Simulation summary

formula, system, method, remark, "smallest of the lattice parameters a, b and c [Å]", second-longest unit-cell edge [Å], largest lattice constant [Å], V_cell/Z [Å^3], maximum atomic offset with respect to the ideal structure [Å]
wurtzite CaO with 2 Be for Ca in 16 formula units, "one quasi-random cell, stress-free, space group P-1", r2SCAN+rVV10, not checked against measurements; the wurtzite cell's phonons weren't tested, 3.708, 3.934, 4.746, 31.04, 1.45